At the r²SCAN+rVV10 level, La₃GaTe₆ in No. 36 shows an energy above the convex hull of 52 meV per atom, a cohesive energy (E_coh) of 4.54 eV/atom, a density ρ of 5.81 g/cm³ and a ΔH_f (incl. SOC) of -1.462 eV/atom.